Computed values

| Crystal | System | Theory | Remark | Result |
|---|---|---|---|---|
| vitreous HfSiO4 | reaction Hf-O + CH3OH → Hf-OCH3 + H-O of one molecule with one Hf-O bond, one typical reaction site, bond length 2.11 Å, first shell of the attacked Hf: 6 O, of the leaving O: 1 Si and 2 Hf at 92° and 135° to the bond | transition-state theory on r2SCAN+rVV10 | not checked against measurements; a learned potential made the glass; other bonds change too; the search is unsure in glasses with a metal; the attacked bond doesn't fully break; no tunnelling or back reaction | log10 of the rate constant in s⁻¹ (once the molecule is beside the bond, 400 °C) 5.4; log10 of the rate per bond in s⁻¹ (in equilibrium with the gas at 1 bar, 400 °C) -8.0; log10 of the rate constant in s⁻¹ (once the molecule is beside the bond, 900 °C) 8.8; log10 of the rate per bond in s⁻¹ (in equilibrium with the gas at 1 bar, 900 °C) -3.1 |
| outward diffusion of Cl at the Ni/Si-terminated NiSi(111) surface | axes b < a < c, 1.3 Cl atoms/nm², from its most stable site 2.15 to 4.3 Å deep to that on the surface | RPBE + harmonic transition-state theory on rescaled rev-vdW-DF2 geometries and vibrations | not checked against measurements; a whole plane shifted sideways, so it may depend on the slab's size; metastable, as a structure with a displaced host atom lies over 1 eV lower; rough, as the saddle is mainly a motion of other atoms; the saddle leads to a state with a displaced host atom; almost no barrier, so only a formal rate | log10 of the rate constant in s⁻¹ (200 °C) 12.4; log10 of the rate constant in s⁻¹ (300 °C) 12.4; log10 of the rate constant in s⁻¹ (400 °C) 12.4 |
| N migration toward the surface in the Al-terminated γ-TiAl(110) slab | indices of the four-atom cell, 1.5 N atoms/nm², from its most stable site up to 2.15 Å deep to that on the surface | RPBE + harmonic transition-state theory on rescaled rev-vdW-DF2 geometries and vibrations | not checked against measurements | log10 of the rate constant in s⁻¹ (200 °C) -5.7; log10 of the rate constant in s⁻¹ (300 °C) -2.4; log10 of the rate constant in s⁻¹ (400 °C) -0.1 |
| subsurface F migration toward the (100) surface of Mo | 1.3 F atoms/nm², from the lowest-energy site at a depth of 2.15–4.3 Å to the lowest-energy site within 2.15 Å below the surface | RPBE + harmonic transition-state theory on rescaled rev-vdW-DF2 geometries and vibrations | not checked against measurements | log10 of the rate constant in s⁻¹ (200 °C) 10.0; log10 of the rate constant in s⁻¹ (300 °C) 10.5; log10 of the rate constant in s⁻¹ (400 °C) 10.9 |
| amorphous GeS2 | reaction S-S + H2O → S-OH + H-S of one molecule with one S-S bond, at one 2.05 Å bond picked for a low product, with the attacked S bonded to 2 S, and the leaving S to 1 S and 1 Ge at an angle of 98° to the bond | transition-state theory on r2SCAN+rVV10 | not checked against measurements; a learned potential made the glass; may be several orders of magnitude too high; no tunnelling or back reaction | log10 of the rate constant in s⁻¹ (once the molecule is beside the bond, 25 °C) -25.7; log10 of the rate per bond in s⁻¹ (in equilibrium with the gas at 1 bar, 25 °C) -26.1 |
| vitreous Zn2SiO4 | reaction Si-O + H2 → Si-H + H-O of one molecule with one Si-O bond, one 1.65 Å bond screened for low product energy, nearest neighbours 4 O for the attacked Si and 1 Si plus 2 Zn for the leaving O, whose remaining bonds lie 91° and 111° from this one | transition-state theory on r2SCAN+rVV10 | not checked against measurements; a learned potential made the glass; other bonds change too; the search is unsure in glasses with a metal; reducing the cations instead may be far more favourable; no tunnelling or back reaction | log10 of the rate constant in s⁻¹ (once the molecule is beside the bond, 400 °C) -1.8; log10 of the rate per bond in s⁻¹ (in equilibrium with the gas at 1 bar, 400 °C) -9.3; log10 of the rate constant in s⁻¹ (once the molecule is beside the bond, 900 °C) 4.0; log10 of the rate per bond in s⁻¹ (in equilibrium with the gas at 1 bar, 900 °C) -2.6 |
| amorphous Si52N56H16 (a model of Si-rich SiN:H at 13 at.% H concentration) | reaction Si-N + HCl → Si-Cl + H-N of one molecule with one Si-N bond, at one 1.76 Å bond selected for its low-energy transition state, attacked Si coordinated to 3 N and 1 Si, leaving N to 3 Si at 106° and 117° to that bond | transition-state theory on r2SCAN+rVV10 | not checked against measurements; the glass is a bond-switching model; may be several orders of magnitude too high; the highest of 2 saddles; the attacked bond doesn't fully break; no tunnelling or back reaction | log10 of the rate constant in s⁻¹ (once the molecule is beside the bond, 25 °C) 8.9; log10 of the rate per bond in s⁻¹ (in equilibrium with the gas at 1 bar, 25 °C) 8.3 |
| outward migration of N at the Si-terminated (021) surface of C49-TiSi2 | axes a < c < b, the most weakly bound atom of an adsorbed layer of 4.9 N atoms/nm² (4 per cell), with the others left on the surface, from its most stable site up to 2.37 Å deep to that on the surface | rev-vdW-DF2 + harmonic transition-state theory | not checked against measurements; the real surface would probably be partly covered by its own adatoms | log10 of the rate constant in s⁻¹ (200 °C) 6.4; log10 of the rate constant in s⁻¹ (300 °C) 7.5; log10 of the rate constant in s⁻¹ (400 °C) 8.3 |
| N out-diffusion at Al-terminated NiAl(100) | adsorbate density 4.5 N nm⁻² (3/cell), subsurface-to-surface path of the weakest-bound atom between its lowest-energy sites, initial depth up to 2.15 Å, remaining adsorbates on the surface | rev-vdW-DF2 + harmonic transition-state theory | not checked against measurements; almost no barrier, so only a formal rate | log10 of the rate constant in s⁻¹ (200 °C) 12.8; log10 of the rate constant in s⁻¹ (300 °C) 12.9; log10 of the rate constant in s⁻¹ (400 °C) 12.9 |
| hydrogenated amorphous silicon, with 10% H (modelled as H12Si108) | reaction Si-H + H2S → Si-SH + H2 of one molecule with one Si-H bond, at one 1.5 Å bond picked for a low transition state, with the attacked Si bonded to 1 H and 3 Si, and the leaving H to 1 Si | transition-state theory on r2SCAN+rVV10 | not checked against measurements; a learned potential made the glass; other bonds change too; may be several orders of magnitude too high; the highest of 3 saddles; includes the molecule's move from another atom, where it may react more easily; a higher saddle may lie on the way; the gap nearly closes, so one determinant may be unreliable; no tunnelling or back reaction | log10 of the rate constant in s⁻¹ (once the molecule is beside the bond, 25 °C) -4.1 |
| O out-diffusion at the Si/Ti-terminated Ti5Si3(0001) surface | O coverage 4.2 nm⁻² (2 per cell), least strongly bound atom, lowest-energy site at depth 2.15–4.3 Å → lowest-energy subsurface site at depth ≤ 2.15 Å, others stay on the surface | BEEF-vdW + harmonic transition-state theory on rescaled rev-vdW-DF2 geometries and vibrations | not checked against measurements; run without spin, though it may be magnetic | log10 of the rate constant in s⁻¹ (200 °C) -18.1; log10 of the rate constant in s⁻¹ (300 °C) -12.7; log10 of the rate constant in s⁻¹ (400 °C) -8.9 |
| outward diffusion of B at the Si-terminated MnP-type RhSi(011) surface | b<a<c, 1.3 B/nm², from the preferred site 2.15–4.3 Å below the surface up to the preferred site no deeper than 2.15 Å | rev-vdW-DF2 + harmonic transition-state theory | not checked against measurements | log10 of the rate constant in s⁻¹ (200 °C) 1.2; log10 of the rate constant in s⁻¹ (300 °C) 3.2; log10 of the rate constant in s⁻¹ (400 °C) 4.6 |